tetragonal MgAg6Sn intermetallic [P4/mmm] by r2SCAN -> DOS(E_F) (with SOC) 0.30 per eV per atom
trigonal UCu2As2 (uranium copper arsenide) [P-3m1] by r2SCAN -> DOS(E_F) (with SOC) 0.36 per eV per atom
tetragonal ScHf2Zr4Ti intermetallic [P4/mmm] by r2SCAN -> DOS(E_F) (with SOC) 1.53 per eV per atom, binding energy per atom relative to free atoms (SOC included) 5.29 eV/atom
tetragonal SrIn6Sn2 intermetallic [P4/mmm] by r2SCAN -> DOS(E_F) (with SOC) 0.41 per eV per atom